Calculations on PbRu₃O₈ (space group Cmmm) (-0.5% equibiaxial strain in (001)) with GFN1-xTB (tight binding) yield a volume of 12 Å³/atom.

With DFT (PBEsol), we obtain for Ca2TiSnO6 (space group Fm-3m) (remark: doubtful: the cell is unstable against strain in DFT) a stiffness matrix element C11 of 332.4 GPa, a stiffness matrix element C12 of 96.12 GPa and a stiffness matrix element C44 of -324.9 GPa.

Calculations on NaMgNdHg (space group F-43m) with DFT (PBEsol) (remark: not the ground state) yield a volume of 26 Å³/atom.

Calculations on CrPtS₄ (space group P2/m) with rVV10 yield a minimum distance from Cr to its nearest neighbors of 2.391 angstrom and a maximum distance from Cr to its first-shell neighbors of 2.403 angstrom.

With PBE+D3(BJ), we obtain for ZrTiSe4 (space group P2/m) (-1% biaxial strain in the (100) plane) a maximum distance from Se to its first-shell neighbors of 2.657 angstrom and a lattice strain perpendicular to the (100) planes of 0.525 %.

Calculations on Pb₂HfTiS₆ (space group Amm2) with DFT (PBEsol) yield a calculated band gap of 0.5 eV.

With DFT (PBEsol), we obtain for CuPt-ordered Ga₂PAs an E_form of -0.3 eV per atom.

Calculations on 4H-zinc monosulfide (initial space group P63mc, form 2) with PET-OMat-S (machine-learned potential) yield a ΔE relative to P63mc (form 1) of 0.63 meV/atom.

Calculations on ScMnSi (space group P-62m) (NM calculation) with DFT (r2SCAN) (remark: doubtful) yield a DOS within ~0.4 eV of EF of 1.000 states/eV per atom.

Calculations on TaCu₅ (space group P6₃22) with EAM (force field) yield a volume of 12 Å³/atom.

With PBE+U, we obtain for MnCrGaO₄ (space group Imma) a volume of 11 Å³/atom.

With AM05, we obtain for ThNi₂Ge₂ (space group I4/mmm) (+1.5% equibiaxial strain in (001)) a DOS within ~0.2 eV of EF of 0.527 states/eV per atom, an energy difference ΔE with respect to the unstrained lattice of 5.286 meV/atom and an average of the two in-plane principal stresses (tension taken as positive) of 3.374 GPa.